DFT results

Crystal  System  Functional  Born effective charge Z* of Lu (average) [e]  Born effective charge Z* of Zr (average) [e]  Born effective charge Z* of Ta (average) [e]  Born effective charge Z* of O (average) [e]
(Lu, Ta) co-doped monoclinic ZrO2 (P21/c) with 3.12% Lu and 3.12% Ta on the cation sites  zero external stress, random alloy modelled by one Zr30LuTaO64 SQS  r²SCAN+rVV10  3.89  5.31  6.29  -2.65